Calculated properties

Task: estimate the SCAN result for ordered Ga0.5Al0.5N (space group R3m, rhombohedral) (+2% equibiaxial strain in (0001), other strain components zero).
Answer: strain energy per atom 13.54 meV atom⁻¹ and half-trace of the in-plane stress tensor (compression negative) 9.592 GPa

Q: What does PET-OMat-S (machine-learned potential) give for LaCoH6 (space group R-3m, rhombohedral) (-0.5% (0001) biaxial strain)?
A: The strain energy per atom is 0.218 meV atom⁻¹ and the half-trace of the in-plane stress tensor (compression negative) is -0.834 GPa.

Task: estimate the SevenNet-0 (machine-learned potential) result for BeLiVO4 (space group I-4, tetragonal) (+2.25% (100) biaxial strain).
Answer: strain energy per atom 3.427 meV atom⁻¹ and half-trace of the in-plane stress tensor (compression negative) 2.084 GPa

Q: What does GGA-PBEsol give for SiC (space group P3m1, trigonal) (+3% equibiaxial strain in (11-20), other strain components zero)?
A: The strain energy per atom is 31.86 meV atom⁻¹ and the half-trace of the in-plane stress tensor (compression negative) is 15.50 GPa.